First-principles data

MgVF₆ (space group No. 12), ordered, space group C2/m, 100% unlike pairs | r2SCAN | calculated energy gap 0.82 eV
tetragonal BaCoS₂ | PBEsol+DMFT | calculated energy gap 0.00 eV
Ba₂AgSbO₆ (space group No. 87) | PBEsol (remark: without LO-TO splitting) | highest Γ-point phonon frequency 655 1/cm
Cu8In2SnPbSb4 (space group Cmmm) | PBEsol (remark: doubtful: it relaxed to a cell whose proportions differ from the given one's by over 8%; without LO-TO splitting) | highest Γ-point phonon frequency 190 1/cm
W₁₆AgAu (space group No. 12) | PBEsol | DOS within ~0.4 eV of E_F 0.711 states/eV per atom | shear modulus (VRH average) 97.55 GPa | aggregate Young's modulus Y (VRH) 263.3 GPa | ν_VRH 0.349 | longitudinal acoustic velocity (polycrystalline average) 4.727 km/s | polycrystalline transverse sound velocity 2.274 km/s
Mn₅Fe (space group No. 38) | MACE-MPA-0 (machine-learned potential) | shear modulus (VRH average) 81.22 GPa | aggregate Young's modulus Y (VRH) 218.2 GPa | ν_VRH 0.343 | longitudinal acoustic velocity (polycrystalline average) 6.332 km/s | polycrystalline transverse sound velocity 3.095 km/s | Debye temperature (elastic) 468.4 K
MnCoPd₂ (space group No. 12) | PBEsol | DOS within ~0.2 eV of E_F 0.970 states/eV per atom | ⟨v_F⟩ 2.896 10⁵ m/s | degree of spin polarisation around E_F -48.68 % | maximum atom-resolved spin moment 3.470 Bohr magnetons
Zn₂SnSiO₆ (space group No. 146) | rigid-ion Morse (force field) | shear modulus (VRH average) 95.93 GPa | aggregate Young's modulus Y (VRH) 250.9 GPa | elastic stiffness constant C11 372.5 GPa | elastic stiffness constant C12 146.9 GPa | elastic stiffness constant C13 135.5 GPa | elastic stiffness constant C33 378.9 GPa
Si₃C₂Ge (space group No. 8), -1.5% (001) biaxial strain | LDA | DOS within ~0.4 eV of E_F 0.137 states/eV per atom | E_strain 5.391 meV atom⁻¹ | average in-plane stress (σ_xx + σ_yy)/2 (tensile > 0) -4.373 GPa
MgCd₂ZnSe₄ (space group No. 1) | PET-OMAD-S+D3(BJ) (machine-learned potential) | shear modulus (VRH average) 15.75 GPa | aggregate Young's modulus Y (VRH) 43.20 GPa | ν_VRH 0.372 | longitudinal acoustic velocity (polycrystalline average) 3.858 km/s | polycrystalline transverse sound velocity 1.743 km/s | Debye temperature (elastic) 199.5 K
NiAgCu₂Al₆ (space group No. 156) | r2SCAN | bulk modulus B 119 GPa
CsCl-type SrSe | MS-B86bl | electron band mass 0.42 m_0
Ag₅In₂ (space group No. 2) | PET-OMat-S (machine-learned potential) | volume per atom 19.4 Å³ per atom
Ba2CePuO6 (space group Fm-3m) | HSE06 | calculated energy gap 2.70 eV
LaScAl₂O₆ (space group No. 123), at p = 6 GPa | r2SCAN | ΔV/V_0 -2.569 %
In2Si2O7 (space group P21/m) | r2SCAN | lattice constant a 4.949 Å | b lattice parameter 7.705 Å | c 7.232 Å | theoretical density 5.090 g cm⁻³ | average nearest-neighbor distance 1.713 Å | β (conventional cell) 109.7 deg [measured: In2Si2O7 (C2/m): density 5112 kg/m³, or 5.112 g/cm³]